DFT results

With HSE06 on r2SCAN geometries, we obtain for a Ga atom (bonded to 5 O; 3.12 Å from the defect) at an O vacancy holding two H (charge +2; as one H on metal and a hydroxyl; the missing O was bonded to 2 Ga and 1 Zn; nearest metals Ga at 2.0 Å, Zn at 2.1 Å, Ga at 2.5 Å, Ga at 3.1 Å and In at 3.4 Å) in amorphous-phase InGaZnO4 (remark: such values missed their lab check; a learned potential made the glass) a quadrupole coupling C_Q of ⁷¹Ga of -13.2 MHz.